Simulation summary

[r2SCAN meta-GGA] Pd1 Pt7 [#225]: volume = 15.2 Å³/atom